transition-state theory on HSE06-D3(BJ)//r²SCAN+rVV10 predicts that MoCl5 adsorbed on a full inhibitor layer of bis(dimethylamino)dimethylsilane (bound by SiMe2(NMe2)2 + H* → SiC4H12N* + C2H7N; 2.0 per nm²) on β-phase Si3N4(0001) covered by 6.0 OH and 6.0 NH per nm² (1.50 nm² cell, gas at 10 Pa) (remark: not checked against measurements; the slab has a lower form; with estimated vibrations) has a base-10 logarithm of the equilibrium fractional coverage of the intact adsorbate at 400 °C, without reactions of -9.2.